Calculated properties

r²SCAN predicts that Y4Fe3Ga16 in No. 123 has a computed band gap of 0.00 eV.
r2SCAN+U predicts that LuV2O6 in No. 2 has a bulk elastic modulus of 110 GPa.
r2SCAN+rVV10 gives Ra4PoI5 in No. 71 a Drude plasma energy ħΩ_p of 1.73 eV, a square root of the mean-square Fermi velocity of 4.10 ×10⁵ m/s, an electrical resistivity times electron MFP of 74.8 ×10⁻¹⁶ Ω m², a lowest plasma frequency ωp of 0.71 eV, a maximum plasma frequency of 2.12 eV and a resistivity–mean free path product along the best axis of 52.3 ×10⁻¹⁶ Ω m².
r²SCAN gives Ca2YIn2 in Pnma a nearest-neighbour Ca–In distance of 3.20 Å and a nearest-neighbour Y–In distance of 3.23 Å.
r2SCAN+rVV10 predicts that EuAu2Cl8 in I422 has a magnetization M of 0.00 μB/atom.
r²SCAN predicts that ScNi4Ge2 in No. 136 has an electric field gradient Vzz at Sc of -0.84 ×10²¹ V/m², a scandium electric field gradient (EFG) asymmetry parameter of 0.53, an absolute value of the nuclear quadrupole coupling constant of scandium of 4.46 MHz, a Sc NQR frequency ν_NQR (highest line) of 0.927 MHz, an electric field gradient Vzz at Ni of -1.03 ×10²¹ V/m² and a nickel electric field gradient (EFG) asymmetry parameter of 0.68.
r²SCAN predicts that Li3Ag2Ge3 in No. 224 has an electric field gradient Vzz at Ag of 5.03 ×10²¹ V/m², a silver electric field gradient (EFG) asymmetry parameter of 0.00, an electric field gradient Vzz at Ge of -9.42 ×10²¹ V/m², a germanium electric field gradient (EFG) asymmetry parameter of 0.00, an absolute value of the nuclear quadrupole coupling constant of germanium of 44.6 MHz and a Ge NQR frequency ν_NQR (highest line) of 7.44 MHz.
r²SCAN predicts that HfPd9Bi2 in No. 123 has an intensity reflection coefficient at 450 nm of 58 %, an intensity reflection coefficient at 550 nm of 61 %, an intensity reflection coefficient at 633 nm of 60 % and an intensity reflection coefficient at 650 nm of 60 %.
r2SCAN+U predicts that Sr4LaFe4CrO15 in Cm has a bulk elastic modulus of 155 GPa.
r²SCAN predicts that Y3Ru3Ga8 in No. 71 has a Fermi-level density of states of 0.43 per eV per atom.
HSE06 gives CaMg3(CO3)4 in No. 155 a computed minimum direct band gap of 7.05 eV and a computed band-gap energy (incl. SOC) of 7.03 eV.
r²SCAN predicts that Tb2O2S in No. 164 has an effective hole mass parallel to the ab plane of 0.81 mₑ and a hole effective mass along c of 4.7 mₑ.